DFT results

Calculations on the (001) surface of Sr2ScGaSiO3 (P4/nmm) with r2SCAN+rVV10 yield a surface energy of 1.0 J/m2.
Calculations on a (001) slab of ThPaN2 (P4/mmm) with DFT-r2SCAN yield a surface energy of 1.6 J/m2.
Calculations on a (100) slab of silver antimony sulfide (Pnma) with r2SCAN+rVV10 yield a surface energy of 0.1 J/m2.
With DFT-r2SCAN, we obtain for a (101) slab of HoPt (Cmcm) a surface energy of 1.2 J/m2.
Calculations on a (210) slab of RhSbSe (P213) with DFT-r2SCAN yield a surface energy of 1.2 J/m2.
With DFT-r2SCAN, we obtain for a (102) slab of Cu3Ga2Al2 (P4/mmm) a surface energy of 1.0 J/m2.
Calculations on a (010) slab of RuAl3Ge2 (Pbcn) with DFT-r2SCAN yield a surface energy of 1.4 J/m2.
Calculations on the (11-23) surface of (CO2)(TeF6) (R-3) with r2SCAN+rVV10 yield a surface energy of 0.1 J/m2.
With DFT-PBEsol, we obtain for a (001) slab of Hf5N4Te4 (P2/m) a surface energy of 0.6 J/m2.
With DFT-r2SCAN, we obtain for a (101) slab of LaTiN2 (Pmmn) a surface energy of 1.4 J/m2.
With r2SCAN+U, we obtain for a (100) slab of Ba2MnO3 (C2/c) a surface energy of 0.7 J/m2.
With DFT-r2SCAN, we obtain for a (110) slab of Re3Al2B (P4132) a surface energy of 1.9 J/m2.
With DFT-PBEsol, we obtain for the (331) surface of pyrochlore Y2Ge2O7 (Fd-3m) (remark: may be polar) a surface energy of 1.5 J/m2.
Calculations on a (001) slab of LaRuPtSi2 (P4/nmm) with DFT-r2SCAN yield a surface energy of 1.5 J/m2.
Calculations on a (100) slab of CdSc4Hf(AsO4)6 (Imm2) with DFT-r2SCAN yield a surface energy of 0.7 J/m2.
With DFT-PBEsol, we obtain for a (10-13) slab of YPd2Ga (P63/mmc) a surface energy of 1.4 J/m2.